DFT results

* α-quartz O2Si (P3221, trigonal), Si-site Pb (Pb_Si), spin-1/2 center with charge +1 and roughly C1 symmetry: PBEsol on HSE06 geometries (remark: HSE06, which gave the structure, may spread the hole too far) N↑ − N↓ summed over all O atoms 1.02 electrons, N↑ − N↓ summed over all Pb atoms -0.01 electrons, N↑ − N↓ summed over all Si atoms -0.02 electrons
* wurtzite OZn, O-site Se (Se_O), spin-1/2 center with charge +1 and roughly C1 symmetry: r²SCAN on HSE06 geometries N↑ − N↓ summed over all O atoms 0.51 electrons, N↑ − N↓ summed over all Se atoms 0.34 electrons, N↑ − N↓ summed over all Zn atoms 0.15 electrons
* monoclinic O2Zr, O-O pair (O_i–O_i), spin-1/2 center with charge +1 and roughly C1 symmetry: DD-PBE0 on HSE06 geometries N↑ − N↓ summed over all O atoms 1.02 electrons, N↑ − N↓ summed over all Zr atoms -0.03 electrons